Computed values

amorphous In-Ga oxide (In:Ga = 3:1), In atom (bonded to 5 O at 2.05 to 2.24 Å) (the lower in coupling of 2 such), defect-free, quenched sample 3
functional: DFT (r2SCAN)
remark: such values missed their lab check, which had only other elements; a learned potential made the glass
indium-115 quadrupolar coupling C_Q: 97 MHz
quadrupole asymmetry parameter η: 0.70

a-In–Ga–Zn–O with cation ratio In:Ga:Zn = 2:1:1, In atom (bonded to 5 O; to 6 O without the defect; 2.14 Å from the defect) at an O vacancy (charge 0; the missing O was bonded to 3 In and 1 Zn; nearest metals Zn at 1.8 Å, In at 1.9 Å, In at 2.1 Å, In at 2.2 Å and In at 3.6 Å)
functional: DFT (r2SCAN)
remark: such values missed their lab check, which had only other elements; a learned potential made the glass; includes a lasting rearrangement of the glass; the sign means little, as η is near 1
indium-115 quadrupolar coupling C_Q: 169 MHz
quadrupole asymmetry parameter η: 0.96

a-In–Ga–Zn–O with cation ratio In:Ga:Zn = 4:2:3, In atom (with a share of the trapped electrons; neighbours O at 2.11, 2.18, 2.35, 2.42 and 2.43 Å; nearest metal Ga at 2.90 Å; 1.76 Å from the defect) at an O vacancy (charge 0; the missing O was bonded to 2 In and 1 Ga; nearest metals Ga at 1.6 Å, In at 1.8 Å, In at 1.9 Å, In at 3.1 Å and Ga at 3.3 Å)
functional: DFT (r2SCAN)
remark: such values missed their lab check, which had only other elements; a learned potential made the glass
indium-115 quadrupolar coupling C_Q: -217 MHz
quadrupole asymmetry parameter η: 0.82

a-In–Ga–Zn–O with cation ratio In:Ga:Zn = 5:1:3, In atom (bonded to 5 O; to 6 O without the defect; 3.94 Å from the defect) at interstitial H (charge +1; as a hydroxyl; nearest metals Ga at 2.4 Å, Zn at 2.5 Å, Zn at 2.6 Å, Zn at 3.1 Å and Ga at 3.2 Å)
functional: DFT (r2SCAN)
remark: such values missed their lab check, which had only other elements; a learned potential made the glass; includes a lasting rearrangement of the glass
indium-115 quadrupolar coupling C_Q: -210 MHz
quadrupole asymmetry parameter η: 0.89

amorphous indium-zinc oxide (5:1 In:Zn), In atom (bonded to 6 O; 2.62 Å from the defect) at interstitial H (charge -1; as H on metal; nearest metals In at 1.8 Å, In at 2.6 Å, In at 2.7 Å, In at 3.0 Å and In at 3.1 Å)
functional: HSE06 on r²SCAN geometries
remark: such values missed their lab check, which had only other elements; a learned potential made the glass; usually not the lowest form at this charge
indium-115 quadrupolar coupling C_Q: -327 MHz

amorphous In-Ga-Zn oxide (In:Ga:Zn = 3:1:1), In atom (bonded to 5 O at 2.09 to 2.21 Å), defect-free, quenched sample 1
functional: r²SCAN with semicore states
remark: such values missed their lab check, which had only other elements; a learned potential made the glass
indium-115 quadrupolar coupling C_Q: -99 MHz

amorphous InGaZnO4 (cooled at 270 K/ps), In atom (bonded to 6 O; 2.66 Å from the defect) at interstitial H (charge -1; as H on metal; nearest metals Zn at 1.6 Å, Zn at 2.0 Å, In at 2.7 Å, Ga at 2.8 Å and Zn at 3.1 Å)
functional: LAK on r²SCAN geometries
remark: such values missed their lab check, which had only other elements; a learned potential made the glass; usually not the lowest form at this charge; includes a lasting rearrangement of the glass
indium-115 quadrupolar coupling C_Q: -251 MHz

amorphous In-Ga-Zn oxide (In:Ga:Zn = 3:1:2), In atom (bonded to 6 O at 2.05 to 2.35 Å), defect-free, quenched sample 6
functional: r²SCAN with semicore states
remark: such values missed their lab check, which had only other elements; a learned potential made the glass
indium-115 quadrupolar coupling C_Q: -306 MHz

a-In–Ga–Zn–O with cation ratio In:Ga:Zn = 2:1:2, In atom (neighbours O at 2.11, 2.16, 2.16, 2.33 and 2.37 Å; H at 1.81 Å; nearest metal Zn at 3.00 Å; 1.81 Å from the defect) at interstitial H (charge -1; as H on metal; nearest metals In at 1.8 Å, In at 2.0 Å, In at 3.0 Å, Ga at 3.0 Å and Zn at 3.2 Å)
functional: DFT (r2SCAN)
remark: such values missed their lab check, which had only other elements; a learned potential made the glass; usually not the lowest form at this charge
indium-115 quadrupolar coupling C_Q: 335 MHz
quadrupole asymmetry parameter η: 0.85

a-In–Ga–Zn–O with cation ratio In:Ga:Zn = 1:1:4, In atom (bonded to 6 O; 3.86 Å from the defect) at interstitial H (charge -1; as H on metal; nearest metals In at 1.8 Å, Ga at 2.4 Å, Zn at 2.6 Å, Zn at 2.7 Å and Ga at 3.3 Å)
functional: DFT (r2SCAN)
remark: such values missed their lab check, which had only other elements; a learned potential made the glass; usually not the lowest form at this charge
indium-115 quadrupolar coupling C_Q: 89 MHz
quadrupole asymmetry parameter η: 0.51

amorphous In2O3, In atom (bonded to 5 O at 2.09 to 2.17 Å) (the higher in coupling of 2 such), defect-free, quenched sample 3
functional: r²SCAN with semicore states
remark: such values missed their lab check, which had only other elements; a learned potential made the glass
indium-115 quadrupolar coupling C_Q: 139 MHz

a-In–Ga–Zn–O with cation ratio In:Ga:Zn = 1:1:2, In atom (bonded to 5 O; 3.50 Å from the defect) at interstitial H (charge -1; as a hydroxyl; nearest metals Zn at 2.4 Å, Zn at 2.5 Å, In at 2.7 Å, Zn at 2.8 Å and Zn at 3.3 Å)
functional: HSE06 on r²SCAN geometries
remark: such values missed their lab check, which had only other elements; a learned potential made the glass; metals trap two of the electrons, and in HSE06 such forms are almost never as stable as charge +1; includes a lasting rearrangement of the glass
indium-115 quadrupolar coupling C_Q: 283 MHz

amorphous indium-gallium oxide (2:1 In:Ga), In atom (bonded to 6 O; to 7 O without the defect; 2.39 Å from the defect) at an O vacancy (charge +2; the missing O was bonded to 3 In and 1 Ga; nearest metals Ga at 2.1 Å, In at 2.4 Å, In at 2.6 Å, Ga at 3.2 Å and In at 3.3 Å)
functional: DFT (r2SCAN)
remark: such values missed their lab check, which had only other elements; a learned potential made the glass
indium-115 quadrupolar coupling C_Q: 203 MHz
quadrupole asymmetry parameter η: 0.79

amorphous indium-gallium oxide (1:2 In:Ga), In atom (bonded to 6 O; 2.96 Å from the defect) at interstitial H (charge -1; as H on metal; nearest metals Ga at 1.5 Å, In at 3.0 Å, In at 3.0 Å, Ga at 3.1 Å and Ga at 3.2 Å)
functional: LAK on r²SCAN geometries
remark: such values missed their lab check, which had only other elements; a learned potential made the glass; usually not the lowest form at this charge
indium-115 quadrupolar coupling C_Q: 201 MHz

a-In–Ga–Zn–O with cation ratio In:Ga:Zn = 5:1:6, In atom (bonded to 6 O; 3.66 Å from the defect) at an O vacancy holding one H (charge +1; as H on metal; the missing O was bonded to 4 In; nearest metals In at 1.9 Å, In at 2.3 Å, In at 2.3 Å, In at 2.4 Å and In at 3.8 Å)
functional: LAK on r²SCAN geometries
remark: such values missed their lab check, which had only other elements; a learned potential made the glass; the sign means little, as η is near 1
indium-115 quadrupolar coupling C_Q: 239 MHz

a-In–Ga–Zn–O with cation ratio In:Ga:Zn = 2:2:1, In atom (bonded to 5 O; 3.06 Å from the defect) at interstitial H (charge -1; as a hydroxyl; nearest metals Zn at 2.4 Å, In at 2.7 Å, In at 2.8 Å, Ga at 2.9 Å and In at 3.1 Å)
functional: HSE06 on r²SCAN geometries
remark: such values missed their lab check, which had only other elements; a learned potential made the glass; metals trap two of the electrons, and in HSE06 such forms are almost never as stable as charge +1; the sign means little, as η is near 1
indium-115 quadrupolar coupling C_Q: 262 MHz

amorphous In-Ga-Zn oxide (In:Ga:Zn = 10:1:1), In atom (bonded to 5 O; 3.61 Å from the defect) at an O vacancy holding one H (charge +1; as H on metal; the missing O was bonded to 3 In; nearest metals In at 2.0 Å, In at 2.3 Å, In at 2.4 Å, In at 3.1 Å and In at 3.6 Å)
functional: LAK on r²SCAN geometries
remark: such values missed their lab check, which had only other elements; a learned potential made the glass
indium-115 quadrupolar coupling C_Q: -131 MHz

amorphous In-Ga oxide (In:Ga = 1:1), In atom (bonded to 6 O at 2.13 to 2.42 Å), defect-free, quenched sample 3
functional: LAK on r²SCAN geometries
remark: such values missed their lab check, which had only other elements; a learned potential made the glass
indium-115 quadrupolar coupling C_Q: 148 MHz

amorphous In-Ga-Zn oxide (In:Ga:Zn = 4:1:1), In atom (bonded to 6 O at 2.12 to 2.26 Å), defect-free, quenched sample 3
functional: DFT (r2SCAN)
remark: such values missed their lab check, which had only other elements; a learned potential made the glass; the sign means little, as η is near 1
indium-115 quadrupolar coupling C_Q: 114 MHz
quadrupole asymmetry parameter η: 0.91

a-In–Ga–Zn–O with cation ratio In:Ga:Zn = 2:3:1, In atom (bonded to 6 O at 2.05 to 2.50 Å), defect-free, quenched sample 1
functional: LAK on r²SCAN geometries
remark: such values missed their lab check, which had only other elements; a learned potential made the glass
indium-115 quadrupolar coupling C_Q: 334 MHz

amorphous In-Zn oxide (In:Zn = 1:2), In atom (bonded to 6 O; 3.99 Å from the defect) at an O vacancy holding two H (charge +2; as one H on metal and a hydroxyl; the missing O was bonded to 2 In and 2 Zn; nearest metals Zn at 2.0 Å, In at 2.1 Å, In at 2.6 Å, Zn at 3.0 Å and Zn at 3.0 Å)
functional: HSE06 on r²SCAN geometries
remark: such values missed their lab check, which had only other elements; a learned potential made the glass
indium-115 quadrupolar coupling C_Q: -179 MHz